DFT results

Crystal	Symmetry	Method	Wavenumber of the lowest-lying optical phonon at the Brillouin zone centre (negative if imaginary) [cm^-1]
PdPtTa2	Amm2, No. 38	DFT-PBEsol	84.98
AsGaSSe3	P1, No. 1	DFT-r2SCAN	51.83
GaHfInN4Zn	Pm, No. 6	PET-OMAD-S (machine-learned potential)	89.23
cubic O3Re	-	DFT (LDA)	367.3